DFT results

Q: What does DD-RSH-CAM give for H on the Se site (H_Se) in rhombohedral bismuth selenide (on the 6c site with 3 Bi neighbours at a mean 2.85 Å)?
A: The shortest H–Bi bond length, q = +1 is 1.89 Å and the H displacement from the ideal lattice site, charge state +1 is 0.96 Å.